gas-phase reaction Zn(OEt)2 → Zn(OH)(OEt) + C2H4 by transition-state theory on CCSD(T)//PBE0-D3(BJ) (remark: not checked against measurements) → common logarithm of the unimolecular rate coefficient in the high-pressure limit (s⁻¹), 200 °C -14.4, common logarithm of the unimolecular rate coefficient in the high-pressure limit (s⁻¹), 300 °C -9.4, common logarithm of the unimolecular rate coefficient in the high-pressure limit (s⁻¹), 400 °C -5.9
Ni₁₁Zr₉ (No. 87), structure optimized with r2SCAN by HSE06 + Boltzmann transport with a constant mean free path (remark: the same calculation in r2SCAN missed its lab check) → ordinary R_H (B ∥ a, B → 0, 295 K) 8.02 ×10⁻¹⁰ m³/C, low-field ordinary R_H (295 K, H ∥ c) 7.39 ×10⁻¹⁰ m³/C, orientationally averaged weak-field ordinary Hall coefficient at 295 K 7.81 ×10⁻¹⁰ m³/C
NH₃ on an initially clean (110) surface of In₀.₅Ga₀.₅As, adsorbed without dissociation, 0.69/nm² by r²SCAN+rVV10 (remark: the alloy is an ordered stand-in) → d_min(N_ads-Ga_surf) 2.10 Å, largest change in d(N–H) from the free to the adsorbed molecule 0.010 Å
gaseous HSO2⁻, singlet, anion of: hydridodioxosulfur by ωB97X-D3(BJ) → zero-point energy E_ZP 0.426 eV
clean TiN(100) surface, ordered monolayer of the phosphonic acid C18H39O3P (R-PO(OH)2 → RPO3* + H2, R = octadecyl), areal density 4.48 nm⁻², 2-molecule supercell by optB88-vdW on rev-vdW-DF2 geometries (remark: this kind of calculation missed its lab check; such changes were mostly too negative; noisy by about 0.05 eV; includes a rearrangement of the surface) → work-function modification Δϕ due to the coating 0.65 eV
AlNi (No. 221), vacancy-mediated migration of sodium, replacing nickel, with a nickel-site vacancy as its partner by r²SCAN (remark: not checked against measurements) → solute–vacancy binding energy (positive = attractive) 0.10 eV
isolated neutral Na–Zn diatomic system, spin treatment: unrestricted, state: lowest found by scalar-relativistic Hartree-Fock (remark: unlike r2SCAN's) → net number of unpaired electrons at 0.15 Å 3, net number of unpaired electrons at 0.2 Å 3
bare, distorted (100) surface of cubic TaN, C atom (in C3H5O2; bonded to 3 H and C) of reacted EtCOOH (split into C3H5O2 (on Ta) and H (on Ta)), 0.65 nm⁻² coverage by r²SCAN on r²SCAN+rVV10 geometries (remark: the thin slab distorts; the surface is metastable, as it has a lower form; other products may be lower) → Bader charge on C in the ground state 0.07 e
hydroxylated m-ZrO₂(1̄11) (4.5 bridging OH nm⁻²), reaction O-H* + AlMe2Cl → O-AlMeCl* + CH4 (first ligand exchange), cell cross-section 1.33 nm² parallel to the surface by ωB97M-V//r²SCAN+rVV10 (remark: r2SCAN+rVV10 missed its lab check on barriers; a lower path may exist) → E_a from the adsorbed state 0.80 eV, ΔE_TS with reactants at infinite separation as reference -1.84 eV, reverse activation energy from the adsorbed products 1.78 eV
an isolated pair of neutral Mn and Ta atoms, lowest electronic state found, positive if the Ta end is positive by scalar-relativistic r²SCAN → dipole moment at a separation of 0.3 Å -0.30 D, dipole moment at a separation of 0.35 Å 0.96 D, dipole moment at a separation of 0.4 Å 0.16 D, dipole moment at a separation of 0.45 Å -2.29 D, dipole moment at a separation of 0.5 Å -1.21 D, dipole moment at a separation of 0.6 Å 0.35 D
gas-phase reaction Ag(hfac)(C2H4) → Ag(hfac) + C2H4, hfac: hexafluoroacetylacetonato by a collision-limit estimate on ωB97M-V//PBE0-D3(BJ) (remark: not checked against measurements) → log10 k_∞ (s⁻¹), upper bound, 200 °C 6.9, log10 k_∞ (s⁻¹), upper bound, 300 °C 8.8, log10 k_∞ (s⁻¹), upper bound, 400 °C 10.2
amorphous SiO2 with 4.1 OH per nm², band of the Si-O stretch of OH bonded to Si (mixed with the motion of the slab's own bonds; 3 modes per cell), 1.5 nm² cell by PBEsol (remark: not checked against measurements; one small patch, and a learned potential made the glass) → IR band intensity per simulation cell (electric field along the surface normal) 64 km/mol
SiO adsorbed on Al/Ir-terminated IrAl(110) by r²SCAN+rVV10//rev-vdW-DF2 (remark: the same calculation in rev-vdW-DF2 missed its lab check on binding energies; a pose that displaces a surface atom is lower) → harmonic Gibbs free energy of adsorption at 10 Pa and 200 °C -2.09 eV, harmonic Gibbs free energy of adsorption at 10 Pa and 300 °C -1.85 eV, harmonic Gibbs free energy of adsorption at 10 Pa and 400 °C -1.62 eV
substitutional N at the O site in amorphous Ga₂O₃, charge +1, as N bonded to an O, with O bonded to Ga at 1.88 Å, Ga at 2.10 Å, and N bonded to Ga at 1.87 Å, Ga at 2.00 Å by r²SCAN (remark: a learned potential made the glass) → r(O–N) 1.511 Å, harmonic frequency of the defect's highest localized mode with the host clamped 829 cm^-1, QTAIM charge of that O atom -0.91 e, QTAIM charge of that N atom -0.93 e
clean Ru(0001) surface, reaction Ru(PhEt)(Et-chd) → Ru(PhEt)* + Et-chd* (Ru(PhEt)(Et-chd) = (1-ethyl-1,4-cyclohexadiene)(ethylbenzene)ruthenium) at a full inhibitor layer of trimethoxy(propyl)silane (bound by Si(nPr)(OMe)3 → SiC6H15O3* + ½ H2; 1.9 per nm²), surface cell area 1.57 nm², p = 10 Pa by transition-state theory on optB88-vdW//r²SCAN+rVV10 (remark: not checked against measurements; a higher saddle may lie on the way; from a constrained structure, not a true saddle; the inhibitors move aside, over an unknown barrier; with estimated vibrations) → activation energy of the reaction from the adsorbed state, from the local Arrhenius slope at 250 °C 3.05 eV, log10 of the first-order rate constant for reaction of the adsorbed species, in s⁻¹, at 250 °C -14.3, log10 of the gross forward rate per site in s⁻¹ at 250 °C, not corrected for the reverse reaction -20.2
isolated Rb⁰–Rb⁰ atom pair, ΔE = E_pair − ΣE_atom, lowest electronic state identified by scalar-relativistic PBE0 (remark: not checked against measurements) → pair potential V(r) at r = 0.7 Å 691.0 eV, pair potential V(r) at r = 0.8 Å 437.0 eV, pair potential V(r) at r = 0.9 Å 291.3 eV, pair potential V(r) at r = 1 Å 199.7 eV, pair potential V(r) at r = 1.1 Å 139.2 eV, pair potential V(r) at r = 1.2 Å 98.95 eV
amorphous In-Ga-Zn oxide (In:Ga:Zn = 1:3:6), O atom (bonded to 1 Ga and 3 Zn; 3.52 Å from the defect) at an O vacancy holding one H (charge -1; as H on metal; the missing O was bonded to 1 In, 1 Ga and 2 Zn; nearest metals Ga at 1.9 Å, Zn at 2.0 Å, Zn at 2.3 Å, In at 2.9 Å and Zn at 3.5 Å) by r²SCAN (remark: such values missed their lab check; a learned potential made the glass; it may ionize in a larger cell; metals trap two of the electrons, and in HSE06 such forms are almost never as stable as charge +1) → ¹⁷O NMR quadrupolar coupling parameter C_Q 3.28 MHz, EFG asymmetry parameter η 0.69
one chromium atom on an unsupported 1H-WSe₂ monolayer with a pair of selenium vacancies stacked directly above one another in the two faces by r²SCAN+rVV10 (remark: this method missed its lab check) → −ΔE_ads at the most stable site, relative to the free atom 2.33 eV, formation energy at the most stable site, referenced to bulk Cr 1.42 eV, lowest-energy-site energy with respect to an adatom on the pristine monolayer -1.44 eV
graphite(0001), one impact of a neutral 5 eV Ar atom, incident at 45° from the normal, on a line that passes 1.90 Å from C at the top and 0.92 Å from C at the top, slab at 0 K by r²SCAN molecular dynamics (remark: the total energy wasn't well conserved; one trajectory, not a mean) → maximum C recoil energy in the slab 0.37 eV
isolated neutral Co–Sn diatomic system, ΔE = E_pair − ΣE_atom, lowest electronic state identified by scalar-relativistic LDA (remark: not checked against measurements) → pair potential V(r) at r = 0.7 Å 621.7 eV, pair potential V(r) at r = 0.8 Å 378.5 eV, pair potential V(r) at r = 0.9 Å 238.8 eV, pair potential V(r) at r = 1 Å 151.6 eV, pair potential V(r) at r = 1.1 Å 95.37 eV, pair potential V(r) at r = 1.2 Å 59.09 eV
Zr₅SiSb₃ (No. 193), structure optimized with r2SCAN by LAK → ballistic conductance per unit area across the (0001) plane 0.332 ×10¹⁵ S/m², ballistic conductance per unit area across the (101̄0) plane 0.235 ×10¹⁵ S/m², ballistic conductance per unit area across the (112̄0) plane 0.235 ×10¹⁵ S/m², ballistic conductance per unit area across the (101̄1) plane 0.295 ×10¹⁵ S/m²
Br loss from MoBr₂* to give MoBr* and Br* on the Si-terminated (112) facet of tetragonal-phase MoSi₂ already carrying 12.1 O adatoms per nm², 1.24 nm² of surface per periodic cell by r²SCAN+rVV10//rev-vdW-DF2 (remark: the same calculation in rev-vdW-DF2 missed its lab check on clean surfaces' barriers; the layer has a lower arrangement that the search missed; the saddle has no imaginary mode on a rigid slab; the surface itself rearranges; may include a further rebuilding of the surface) → TS energy shift, covered minus clean surface, gas-referenced 2.13 eV
cubic In₂O₃, point defect Znᵢ, charge state +2 by r²SCAN + T-matrix (remark: not checked against measurements; the defect's scattering is probably a little low; a weak resonance can come from the cell's size) → ν_res for phonon scattering 1.8 THz
dissociation of GeH₂Br₂ into GeH₂Br and Br in the gas phase by B2GP-PLYP-D3(BJ)//ωB97X-D3(BJ) (remark: not checked against measurements) → bond dissociation energy (BDE) at 0 K 3.43 eV